Task: estimate the r2SCAN meta-GGA result for Hf5NbRh4(110) (space group P4/mmm, no. 123) (7.0 Å thick film) (remark: doubtful).
Answer: DOS within ~0.2 eV of E_F 0.861 states/eV per atom

Task: estimate the r2SCAN meta-GGA result for Sc3IrGa5 (space group P-62m).
Answer: unit-cell edge length a 6.635 angstrom, length of lattice vector c 4.098 angstrom, ρ_calc 7.181 g cm⁻³, mean nearest-neighbor separation 2.635 angstrom and shortest interatomic contact 2.566 angstrom